Computed values

## Ti2RuO6 (I41/amd)
r2SCAN results
magnetic moment: 0.00 μB per atom

## Sn3O5Te (P-62m)
r2SCAN+rVV10 results
magnetic moment: 0.00 μB per atom

## Ni2·H2O (Cmm2)
r2SCAN+rVV10 results
remark: the magnetic order is undecided
magnetic moment: 0.29 μB per atom

## Mg3Ru2In5 (I4132)
r2SCAN results
magnetic moment: 0.00 μB per atom

## CsNdHgTe3 (Cmcm)
r2SCAN+rVV10 results
remark: 4f moments left out
magnetic moment: 0.00 μB per atom

## Co3O4 (Fd-3m)
r2SCAN+U+rVV10 results
magnetic moment: 0.00 μB per atom

## Ta3Mo3C (Cm)
r2SCAN results
magnetic moment: 0.00 μB per atom

## Ga2MoO6 (P63/mcm)
r2SCAN results
magnetic moment: 0.00 μB per atom

## VSiF7 (P1)
r2SCAN+U+rVV10 results
remark: the magnetic order is undecided
magnetic moment: 0.22 μB per atom

## VNi6Si (P4/mmm)
r2SCAN results
remark: the magnetic order is undecided
magnetic moment: 0.05 μB per atom

## Li6LaAs3 (P31m)
r2SCAN results
magnetic moment: 0.00 μB per atom

## Ti4MnBi2 (I4/mcm)
r2SCAN results
magnetic moment: 0.14 μB per atom

## Zn3GeO5 (Pmn21)
r2SCAN results
magnetic moment: 0.00 μB per atom

## In3C2F (P1)
r2SCAN results
magnetic moment: 0.00 μB per atom

## Co6B (P21/m)
r2SCAN results
remark: the magnetic order is undecided
magnetic moment: 1.40 μB per atom

## Ag2HfGeO5 (C2/m)
r2SCAN results
magnetic moment: 0.00 μB per atom

## Cu2GaAlS4 (I-4)
r2SCAN results
magnetic moment: 0.00 μB per atom

## Sr2MgO2(SO4) (Pca21)
r2SCAN results
magnetic moment: 0.00 μB per atom

## YSe2S (Cmcm)
rev-vdW-DF2 results
magnetic moment: 0.00 μB per atom

## Ca4AuSb3 (P63/mmc)
r2SCAN results
magnetic moment: 0.00 μB per atom

## Ba2Ru3O9 (I23)
r2SCAN results
magnetic moment: 0.00 μB per atom

## PdF4 (Fdd2)
r2SCAN results
magnetic moment: 0.00 μB per atom

## Ga2N (P21)
r2SCAN results
magnetic moment: 0.00 μB per atom

## Ag2RhSiSe5 (P-1)
HSE06+D3 results
magnetic moment: 0.00 μB per atom